DFT-HSE06 run on zinc-blende GeSi, S_Ge center, modeled as ordered, uncharged defect (remark: rough, as its electronic state depends on the k-points) finished: nearest-neighbor S–Si distance (4 Si atoms) = 2.46 Å